{"compound": "Ta2Si", "space_group": "Pnma", "system": "neutral antisite Si on the Ta sublattice (Si_Ta) (9-fold site), 24-atom supercell", "method": "HSE06 hybrid DFT", "density of states within about 0.4 eV of the Fermi level [states/eV per atom]": 0.293}
{"compound": "Y2MnNi4P3", "space_group": "P-4m2", "method": "r2SCAN+rVV10", "density of states within about 0.4 eV of the Fermi level [states/eV per atom]": 0.550, "spin polarisation near the Fermi level [%]": -0.05, "largest spin moment on one atom [μB]": 3.605}
{"compound": "SrMo31", "space_group": "Fm-3m", "method": "r2SCAN+D3(BJ)-ATM", "density of states within about 0.4 eV of the Fermi level [states/eV per atom]": 0.571}
{"compound": "TiFe4In", "space_group": "F-43m", "method": "MGGAC", "remark": "doubtful", "density of states within about 0.4 eV of the Fermi level [states/eV per atom]": 0.789, "spin polarisation near the Fermi level [%]": -37.83, "largest spin moment on one atom [μB]": 2.583}
{"compound": "GeSiC", "space_group": "I41md", "system": "(1 1 0) surface, 3.6 Å slab", "method": "r2SCAN meta-GGA", "density of states within about 0.4 eV of the Fermi level [states/eV per atom]": 0.390}
{"compound": "CaLa2CBi", "space_group": "P4/mmm", "system": "B replacing C (B_C), 25% B doping", "method": "HSE06 hybrid DFT", "density of states within about 0.4 eV of the Fermi level [states/eV per atom]": 0.391}
{"compound": "MoPtNi4", "space_group": "F-43m", "system": "Zn replacing Ni (Zn_Ni), 1 out of 16", "method": "HSE06 hybrid DFT", "density of states within about 0.4 eV of the Fermi level [states/eV per atom]": 0.543}
{"compound": "Cr2Hf2C3", "space_group": "R3m", "system": "Sc replacing Hf (Sc_Hf) (3-fold site), 25% Sc doping", "method": "SOGGA", "remark": "doubtful", "density of states within about 0.4 eV of the Fermi level [states/eV per atom]": 0.472, "spin polarisation near the Fermi level [%]": -24.59, "net spin moment of the cell [μB]": 0.705, "largest spin moment on one atom [μB]": 1.434}
{"compound": "YCuAl", "space_group": "P31m", "system": "Pb substituting for Al, 1 in 9", "method": "LDA (VWN)", "density of states within about 0.4 eV of the Fermi level [states/eV per atom]": 0.565}
{"compound": "Hf3Zr3TiN7", "space_group": "I4mm", "method": "optB86b-vdW", "density of states within about 0.4 eV of the Fermi level [states/eV per atom]": 0.348}
{"compound": "InB5P3As3", "space_group": "Cm", "method": "DFT-LDA", "density of states within about 0.4 eV of the Fermi level [states/eV per atom]": 0.117}
{"compound": "NbGe2", "space_group": "P6422", "system": "W replacing Nb (W_Nb), 1 out of 9", "method": "DFT (PBEsol)", "density of states within about 0.4 eV of the Fermi level [states/eV per atom]": 0.358}
{"compound": "MgTiFe4", "space_group": "F-43m", "system": "neutral antisite Ti on the Mg sublattice (Ti_Mg), 24-atom supercell", "method": "r2SCAN meta-GGA", "remark": "doubtful", "density of states within about 0.4 eV of the Fermi level [states/eV per atom]": 0.650, "spin polarisation near the Fermi level [%]": -35.17, "net spin moment of the cell [μB]": 28.52, "largest spin moment on one atom [μB]": 2.526}
{"compound": "TaNb2MoCo8", "space_group": "P3m1", "system": "Ir replacing Co (Ir_Co) (site 2 of 4), 1 out of 24", "method": "BEEF-vdW", "density of states within about 0.4 eV of the Fermi level [states/eV per atom]": 1.473, "spin polarisation near the Fermi level [%]": -4.69, "net spin moment of the cell [μB]": 6.801, "largest spin moment on one atom [μB]": 0.612}
{"compound": "Nb3CrAl2C2", "space_group": "P3m1", "system": "Sn substituting for Al (15-fold site), 1 in 8", "method": "HSE06 hybrid DFT", "density of states within about 0.4 eV of the Fermi level [states/eV per atom]": 0.323}
{"compound": "RuCo2Ni3Al6", "space_group": "Pmm2", "method": "HSE06 hybrid DFT", "density of states within about 0.4 eV of the Fermi level [states/eV per atom]": 0.233, "spin polarisation near the Fermi level [%]": 10.73, "largest spin moment on one atom [μB]": 1.309}
{"compound": "In7N3P3As", "space_group": "Cm", "system": "Zn replacing In (Zn_In) (site 3 of 7), 1 out of 14", "method": "DFT (PBEsol)", "remark": "doubtful: it relaxed to a cell whose proportions differ from the given one's by over 8%", "density of states within about 0.4 eV of the Fermi level [states/eV per atom]": 0.120}
{"compound": "Ru2Ni3PtAl6", "space_group": "P4/mmm", "system": "Ge replacing Al (Ge_Al) (site 1 of 3), 8.33% Ge doping", "method": "WC", "density of states within about 0.4 eV of the Fermi level [states/eV per atom]": 0.427}
{"compound": "Co3CuS8", "space_group": "R-3", "system": "Te replacing S (Te_S) (next to 3 Co and 1 S), 1 out of 16", "method": "AM05", "density of states within about 0.4 eV of the Fermi level [states/eV per atom]": 0.570}
{"compound": "Rh4CuZnGa2", "space_group": "P4/mmm", "system": "Pb replacing Ga (Pb_Ga) (site 2 of 2), 1 out of 8", "method": "DFT (PBEsol)", "density of states within about 0.4 eV of the Fermi level [states/eV per atom]": 0.613}
{"compound": "Zr2CoNiPd2Ge3", "space_group": "Amm2", "method": "DFT (PBEsol)", "density of states within about 0.4 eV of the Fermi level [states/eV per atom]": 0.607}
{"compound": "HfZr2Ti5N4", "space_group": "Pmm2", "system": "Sn substituting for Ti (site 4 of 4), 1 in 15", "method": "DFT (PBEsol)", "density of states within about 0.4 eV of the Fermi level [states/eV per atom]": 0.533}
{"compound": "WV3Se8", "system": "two-dimensional crystal", "method": "DFT (PBEsol)", "density of states within about 0.4 eV of the Fermi level [states/eV per atom]": 0.537, "spin polarisation near the Fermi level [%]": 4.33, "largest spin moment on one atom [μB]": 0.722}
{"compound": "CeNi9Si2", "space_group": "I41/amd", "system": "neutral antisite Ni on the Si sublattice (Ni_Si), 24-atom supercell", "method": "HSE06 hybrid DFT", "density of states within about 0.4 eV of the Fermi level [states/eV per atom]": 0.574}
{"compound": "RuRh4Ni", "space_group": "Pm", "method": "MS-PBEl", "density of states within about 0.4 eV of the Fermi level [states/eV per atom]": 1.403, "spin polarisation near the Fermi level [%]": -3.42, "largest spin moment on one atom [μB]": 0.592}
{"compound": "Ti5Ge2Si", "space_group": "Fmmm", "system": "Bi replacing Si (Bi_Si), 1 out of 4", "method": "HSE06 hybrid DFT", "density of states within about 0.4 eV of the Fermi level [states/eV per atom]": 0.725}
{"compound": "Zr4V4RuNi3", "space_group": "Amm2", "system": "neutral H at an interstitial site (H_i), 36-atom supercell", "method": "SOGGA", "density of states within about 0.4 eV of the Fermi level [states/eV per atom]": 1.078}
{"compound": "Ti5GaSi2", "space_group": "I4/mcm", "method": "optB88-vdW", "density of states within about 0.4 eV of the Fermi level [states/eV per atom]": 1.145}
{"compound": "Hf2ZrVMn2Si4", "space_group": "Cm", "method": "r2SCAN meta-GGA", "density of states within about 0.4 eV of the Fermi level [states/eV per atom]": 0.665, "shear modulus (Hill average) [GPa]": 99.90, "Young's modulus (Hill average) [GPa]": 250.7, "energy of mixing from HfZrMnSi2 and HfVMnSi2 in the C2/m structure [meV/atom]": 19.83, "Poisson's ratio (Hill average)": 0.255, "longitudinal speed of sound in a polycrystal [km/s]": 6.207}
{"compound": "Ag7Cu", "space_group": "Fm-3m", "system": "Au substituting for Cu, 1 in 4", "method": "HSE06 hybrid DFT", "density of states within about 0.4 eV of the Fermi level [states/eV per atom]": 0.226}
{"compound": "Y6AuSe5", "space_group": "C2/m", "system": "P substituting for Se (site 3 of 3), 20% P", "method": "r2SCAN meta-GGA", "density of states within about 0.4 eV of the Fermi level [states/eV per atom]": 0.407}
{"compound": "Ba2Ti5O9", "space_group": "P4/mmm", "system": "neutral H interstitial, 32-atom cell", "method": "MVS", "density of states within about 0.4 eV of the Fermi level [states/eV per atom]": 0.316}